Calculated properties

According to HSE06-D3(BJ)//r2SCAN+rVV10, the reaction N-W(NtBu)2(NMe2)* + N2H4 → N-W(NtBu)2(NHNH2)* + HNMe2 (co-reactant's ligand exchange; following N-H* + W(NtBu)2(NMe2)2 → N-W(NtBu)2(NMe2)* + HNMe2; the grafted W is bonded to one NH of the surface) on β-Si3N4(0001) surface with 6.0 NH2/nm² and 6.0 NH/nm² (1.50 nm² cell) (remark: r2SCAN+rVV10 missed its lab check on barriers) has an activation energy E_a measured from the adsorbed state of 1.15 eV, a transition state energy E_TS referenced to the non-interacting reactants of 0.66 eV and a reverse energy barrier from the product state before desorption of 0.85 eV.

According to r2SCAN+rVV10, perovskite KNbO3 ((111) film at -2% biaxial strain, space group R3m) (remark: not checked against measurements) has a CN_eff(Nb) of 5.6, a maximum Nb displacement from the ideal position of 0.17 Å and a maximum O displacement from the ideal position of 0.01 Å.

At the PBEsol ΔSCF on r2SCAN+rVV10 geometries level, an N atom (in C2H6NSb; bonded to 2 C and Sb) of the adsorbed product of the step O-Sb(NMe2)2* + H → O-Sb(NMe2)* + HNMe2 (earlier: Sb(NMe2)3 binds at O-H and loses NMe2 as HNMe2) on α-cristobalite SiO2(101) with 4.9 single silanols per nm² (coverage 0.61 per nm²) (remark: not checked against measurements; the product may have lower forms; less sure, as electrons probably drifted into a level that the hole pulls down) shows a core-level N 1s binding-energy shift (relative to N bonded to 2 C and Sb in gaseous Sb(NMe2)3) of 0.39 eV.

At the LAK on r2SCAN geometries level, an O atom (bonded to 2 In and 2 Ga; 3.54 Å from the defect) at two interstitial H from a split H2 (charge 0; as one H on metal and a hydroxyl; the metals nearest to either H are In at 1.8 Å, Ga at 2.6 Å, In at 2.7 Å, In at 2.7 Å and In at 2.8 Å) in amorphous In-Ga mixed oxide with a molar In-to-Ga ratio of 2:1 (remark: such values missed their lab check; a learned potential made the glass) shows a ¹⁷O NMR quadrupolar coupling parameter C_Q of -3.16 MHz.

At the HSE06 ΔSCF level, an Al atom (bonded to 4 O at 1.76 to 1.88 Å and 1 N at 1.98 Å; bonded to the added N; 3.2 Å into the amorphous Al2O3 from the interface) at an O vacancy with added N (charge +5; 5.0 Å into the amorphous Al2O3 from the interface) in a stack of amorphous Al2O3 film on amorphous InGa3Zn2O8 (remark: atoms' shifts narrowly missed their lab check; one small model of the interface; includes a wider rearrangement of the stack; atoms move off their sites; the frozen core made Al's shifts 12% off in test molecules) shows an Al 2p BE shift (reference: mean peak position inside the amorphous Al2O3, defect absent) of 1.45 eV.

At the RPBE ΔSCF on r2SCAN+rVV10 geometries level, an N atom (in H3N2; bonded to 2 H and N, and to Ta of the surface) of the adsorbed product of the step N2H4 → NHNH2* + H* (N2H4 dissociates at a bond to H) on bare Ta(110) (coverage 0.81 per nm²) (remark: not checked against measurements; the product may have lower forms) shows an E_B(N 1s) + Φ(adsorbate-free surface) − E_B(N 1s, N bonded to 2 H and N in N2H4 gas) of -0.81 eV.

According to a mean-field microkinetic model on r2SCAN+rVV10//rev-vdW-DF2 (worse than guessing on published processes), thermal ALD of Ru on Ru(0001) from RuH2(PF3)4, then CH3OH (doses: 10 Pa for 2 s then 100 Pa for 10 s, with 5 s purges) (remark: this model missed its lab check; unlimited, CVD-like growth from an endless supply of gas, with solid C favoured) has a net growth per cycle of ruthenium at a deposition temperature of 100 °C of 0.30 atoms/nm².

According to HSE06 on r2SCAN+rVV10 geometries, Nd-substituted polar orthorhombic HfO2 with Nd on 6.25% of cation sites and 1.56% of the O sites vacant to compensate it (clamped to the polar phase's (111) plane at +2% biaxial strain, in its own lowest orientation, one quasi-random Hf30Nd2O63 cell) (remark: not checked against measurements) has a relative energy with respect to the ferroelectric Pca2_1 film of 0.0 meV per formula unit.

According to RPBE, the Pd3Si-terminated Fe2P-type Pd2Si(0001) / 7.4 F atoms per nm² / Pd3Si2-terminated Fe2P-type Pd2Si(0001) junction (listed from the bottom up, close-packed rows parallel, the two leads twinned) (remark: the same calculation in r2SCAN missed its lab check; an idealized interface; the parted faces rebuild; a lower structure may exist) has a work of separation at the weakest cut of 0.78 J m⁻².

According to ωB97M-V/SMD//B3LYP-D4, hydrolysis of the Hf–O bond in the HfO2 cluster model Hf(OH)3-OHf(OH)3 by H2O in aqueous solution (4 further explicit waters, in pure water, hydrolysis) (remark: this method missed its lab check; includes the metal's uptake of water; the metal may hold too few waters; forms with a further bridge, which can be much lower, were left out) has a G(reactant complex) − G(separated reactants) at 25 °C of -120.3 kJ mol⁻¹, a relative Gibbs free energy of the Hf–O cleavage TS at 25 °C (separated reactants = 0) of -63.4 kJ mol⁻¹ and a G_rel of the product complex (25 °C, reference: infinitely separated reactants) of -93.3 kJ mol⁻¹.

At the HSE06 on r2SCAN+rVV10 geometries level, wurtzite GaN with Zn on 16.7% of the cation sites and Hf on 16.7% of the cation sites ((0001) film at +2% biaxial strain, one quasi-random Ga32Zn8Hf8N48 cell, lowest unconstrained path found for polarization reversal in 48 formula units) shows a calculated energy band gap (at the transition state) of 2.5 eV.

At the HSE06 ΔSCF on r2SCAN geometries level, a Ga atom (neighbours O at 1.80, 1.85 and 1.90 Å; H at 1.66 Å; nearest metal Ga at 3.07 Å; 1.66 Å from the defect) at an O vacancy holding one H (charge +1; as H on metal; the missing O was bonded to 1 In and 2 Ga; nearest metals Ga at 1.7 Å, In at 2.2 Å, Ga at 2.4 Å, In at 3.2 Å and Ga at 3.6 Å) in amorphous In-Ga mixed oxide with a molar In-to-Ga ratio of 1:2 (remark: not checked against measurements; a learned potential made the glass; without the cell's charged background, about 0.2 eV higher per unit of positive charge) shows a XPS chemical shift ΔE_b of the Ga 2p level relative to its mean in the defect-free film of 0.41 eV.